compound  case  functional  remark  soft-mode frequency along the a axis [cm⁻¹]  frequency of the soft mode polarized along b [cm⁻¹]  soft-mode frequency along the c axis [cm⁻¹]  fraction of the a-axis ionic permittivity due to the soft mode  soft-mode fraction of the ionic dielectric constant along b  soft-mode fraction of the ionic dielectric constant along c
(110)-oriented SrTiO3/SrSnO3 perovskite superlattice  1/1 periodicity in cation planes, mechanically free, P21 space group, pseudocubic axes chosen so that a ≤ b  DFT (LDA)  the same calculation in r2SCAN+rVV10 missed its lab check; omits the quantum motion that keeps real SrTiO3 non-polar  101  101  148  0.12  0.10  0.23
rutile TiO2 with 1 Zn for Ti and 2 Sb for Ti in 16 formula units  lowest arrangement found, stress-free, space group P1, the ideal rutile cell's axes a ≤ b  r²SCAN+rVV10  this method missed its lab check; the rutile cell can't hold a distortion that may lower it; functionals disagree on whether it's polar; the cell is polar, so this may be a frozen ferroelectric's response; its symmetry isn't settled; undoped rutile TiO2 comes out much too soft  14  14  45  0.93  0.93  0.64